Calculated properties

At the r²SCAN level, CuMn7Si13 (Cc, No. 9) (gap: own, wavelength: 2000, thickness: 500) shows a calculated absorption onset offset E_onset − E_g of 0.21 eV, a calculated Kane energy at the minimum direct band gap of 0.00 eV, a refractive index at 2000 nm of 5.42 and a 2000 nm birefringence of 0.385. At the r²SCAN+rVV10 level, HgInSbTe (R3m) shows a magnetic moment per atom of 0.0 Bohr magnetons per atom.